Computed values

Task: estimate the B2GP-PLYP-D3(BJ)//ωB97X-D3(BJ) result for gaseous HfCl3(OiPr) (name: trichloro(isopropoxo)hafnium) (remark: not checked against measurements).
Answer: VIE 11.11 eV, IE_ad 10.17 eV, adiabatic electron affinity (EA_a) 0.52 eV and first VDE of the corresponding monoanion 1.94 eV